Computed values

We ran r2SCAN on rhombohedral SnGaCuSiO6 [No. 146] and found that its density is 6.146 g/cm^3, its average distance from each atom to its closest neighbor is 1.864 Å, its lattice constant a is 5.092 Å, its unit-cell parameter c is 13.57 Å, its mean bond length at the Sn site for 6-fold coordination is 2.074 Å and its mean bond length at the Si site for 6-fold coordination is 1.808 Å.

We ran r2SCAN on KRbU2O6 [Fm-3m] and found that its formation enthalpy is -3.3 eV/atom.

We ran HSEsol on a (010) slab of monoclinic ZnCd2PbSe4 [No. 8] (8.5 Å thick film) and found that its conduction band minimum below the vacuum level is 3.6 eV.

We ran r2SCAN on Mg4Ru2AlIn [C2/m] and found that its mean bond length at the In site for 3-fold coordination is 2.671 Å and its mean bond length at the Al site for 3-fold coordination is 2.498 Å.

When the neutral point defect Va_Al (next to 8 Al and 4 Ti) in r-Al2Ti (periodic cell with 24 atoms) is calculated with r2SCAN, the average displacement of first-nearest-neighbor atoms away from the defect site is -0.005 Å and the maximum host-atom displacement is 0.068 Å.

When the neutral point defect Va_Bi in trigonal Hf6SiBi2 [No. 157] (27-atom supercell, referenced to the pure elements) is calculated with r2SCAN, the formation enthalpy is 3.2 eV.

We ran HSE06 on a (010) slab of orthorhombic TcP3 [No. 62] (6.1 Å thick film) (remark: doubtful: it includes the strain energy of another functional's geometry) and found that its surface energy σ is 1.7 J/m^2.

When hexagonal CdPdCe [No. 189] is calculated with r2SCAN, the calculated bandgap is 0.0 eV.

We ran PBEsol on Sr2O5I [C2] and found that its DOS within ~0.2 eV of EF is 0.401 states/eV per atom.

We ran MACE-MPA-0 (machine-learned potential) on the point defect Mn_Cr in tetragonal Rh2CrSb [No. 139] (sublattice concentration 1/8) and found that its energy of substitution is -0.5 eV.

When a (100) slab of tetragonal Mo5NbTa2 [No. 139] (6.7 Å thick film) is calculated with HSE06 (remark: doubtful: it includes the strain energy of another functional's geometry), the surface energy σ is 3.2 J/m^2.

When Cu substituting for Cr in C15 NbCr2 [Fd-3m] (1 in 16) is calculated with HISS (remark: doubtful: the average over energy may be far from the value at the Fermi level itself, and can even change the other way), the DOS within ~0.4 eV of EF is 0.496 states/eV per atom.